Calculated properties

AlHf2MgNi4 (P-3m1, no. 164), (10-10) surface plane, thickness t = 10.7 Å | DFT-LDA | electronic density of states near the Fermi level (within about 0.2 eV): 0.593 states/eV per atom
O5Sr2W (C2, no. 5) | GGA-PBEsol | elastic Debye temperature θD: 264.7 K
Pb3SeSn2Te4 (I4/mmm, no. 139), (100) surface plane, thickness t = 8.9 Å | GGA-PBEsol | ionization potential: 4.43 eV
ScAgTe2 (P-421m), (001) surface, 13.7 Å film | HISS+SOC | ionization potential: 5.60 eV
Mo4Si3V, (101)-cut slab, about 11 Å thick, orientation given in the ordered crystal's axes, with niobium in place of the outermost molybdenum | r²SCAN | WF: 3.96 eV
PdZn3 (I4/mmm, no. 139), (100) surface plane, thickness t = 7.5 Å | optB88-vdW | WF: 4.41 eV
GeMn3Sn2 (P6/mmm, no. 191), Sn-site Mg (Mg_Sn), site fraction 1/12 | GGA-PBEsol (remark: doubtful) | net spin magnetic moment per cell: 39.63 Bohr magnetons
In2Te (C2/m, no. 12), (001) surface plane, thickness t = 12.4 Å | r²SCAN | electronic density of states near the Fermi level (within about 0.2 eV): 0.211 states/eV per atom
AlCl4Ga (P21/c, no. 14), (001) surface plane, thickness t = 14.1 Å | HSE12 (remark: doubtful: it includes the strain energy of another functional's geometry) | surface energy σ: 0.02 J m-2
cubic perovskite FeO3Sr, Fe-site Cu (Cu_Fe), site fraction 1/8 | r²SCAN (remark: doubtful) | electronic density of states near the Fermi level (within about 0.4 eV): 0.152 states/eV per atom | spin polarization ratio near the Fermi energy: 16.54 % | net spin magnetic moment per cell: 25.15 Bohr magnetons | maximum local spin moment: 3.240 Bohr magnetons
PSb3Zr5 (P63/mcm, no. 193), neutral vacancy on the P sublattice (V_P), 36-atom cell, μi = μi(pure element) | mBEEF (remark: doubtful: it includes the strain energy of another functional's geometry) | ΔEf: 1.54 eV
Mn3P (Cmcm, no. 63) | HSE (remark: not the ground state) | magnetic moment per atom: 2.71 μB per atom
Co3Ni2Ru2 (Cm, no. 8), neutral Co on the Ni site (Co_Ni) (next to 6 Co, 2 Ni and 4 Ru), supercell of 28 atoms | HSE (remark: doubtful: the cells may be in different spin or electronic states, so their differences needn't come from the stated change) | electronic density of states near the Fermi level (within about 0.4 eV): 0.390 states/eV per atom | spin polarization ratio near the Fermi energy: -23.08 % | net spin magnetic moment per cell: 43.19 Bohr magnetons | maximum local spin moment: 2.239 Bohr magnetons
Sr2PdAg (P4/mmm), (110) surface, 5.3 Å film | MVS | WF: 2.26 eV
Se8Ta3W, neutral vacancy on the Ta sublattice (V_Ta) (site 1 of 3) in a sheet, 36-atom cell, μi = μi(pure element) | PET-OMat-S (machine-learned potential) | ΔEf: 4.68 eV
Rh3TiZr2 (Immm, no. 71), (001) surface plane, thickness t = 7.3 Å | HSE | electronic density of states near the Fermi level (within about 0.2 eV): 0.465 states/eV per atom
Ga2SSe, two-dimensional crystal | GGA-PBEsol | electron affinity χ: 3.86 eV
Na3CrH6 (R-3), Mn substituting for Cr, 1 in 7 | GGA-PBEsol | substitution energy: 0.15 eV
CCrMoN (P-3m1, no. 164) | HSE | electronic density of states near the Fermi level (within about 0.2 eV): 0.303 states/eV per atom
AuInSc (P63/mmc, no. 194), (10-10) surface plane, thickness t = 8.3 Å | SOGGA | WF: 3.23 eV
Cu8Pt2Rh (C2/m, no. 12), (100) surface plane, thickness t = 12.7 Å | GGA-PBEsol | electronic density of states near the Fermi level (within about 0.2 eV): 0.543 states/eV per atom
Rb2RuCl5Br (I4mm), (100) surface, 10.6 Å film | WC | magnetic moment per atom: 0.22 μB per atom
Se8Ti3Zr, neutral vacancy on the Se sublattice (V_Se) (next to 2 Ti and 1 Zr) in a sheet, supercell of 36 atoms | r²SCAN (remark: doubtful: the moment doesn't fit the electron count, so bands are partly filled on this k-mesh) | net spin magnetic moment per cell: 1.003 Bohr magnetons | maximum local spin moment: 0.264 Bohr magnetons
Ca4GaSb (P4/mmm, no. 123), neutral vacancy on the Ca sublattice (V_Ca), supercell of 24 atoms | r²SCAN | mean outward displacement of first-shell atoms from the defect site: -0.103 Å | maximum host-atom displacement Δr_max: 0.293 Å